DFT results

Hf5ZrTi2N4 (P1), neutral hafnium-on-titanium antisite, 36-atom cell, μi = μi(pure element); HSE06 (remark: doubtful: it includes the strain energy of another functional's geometry); defect formation energy: 0.18 eV
W3Mo2Ge2Si8 (C2/m); PBEsol; lowest zone-center optical phonon frequency (negative if imaginary): 96.28 cm⁻¹